Calculated properties

crystal, symmetry, theory, result
BaAg4Sb2, P42/mnm, DFT (r2SCAN), Ba-5d N(E_F) per eV per Ba atom 0.16; Ag-4d N(E_F) per eV per Ag atom 0.046; Sb-5s N(E_F) per eV per Sb atom 0.029; Sb-5p N(E_F) per eV per Sb atom 0.39
BaIrIn2, Cmcm, DFT (r2SCAN), Ba-5d N(E_F) per eV per Ba atom 0.32; Ir-5d N(E_F) per eV per Ir atom 0.47; In-5s N(E_F) per eV per In atom 0.050; In-5p N(E_F) per eV per In atom 0.44
Ni14ZnGa, Amm2, DFT (r2SCAN), Ni-3d N(E_F) per eV per Ni atom 1.07; Zn-3d N(E_F) per eV per Zn atom 0.013; Ga-4s N(E_F) per eV per Ga atom 0.067; Ga-4p N(E_F) per eV per Ga atom 0.23
ScMg2Au4Zn, R-3m, DFT (r2SCAN), Sc-3d N(E_F) per eV per Sc atom 1.14; Au-5d N(E_F) per eV per Au atom 0.068; Zn-3d N(E_F) per eV per Zn atom 0.006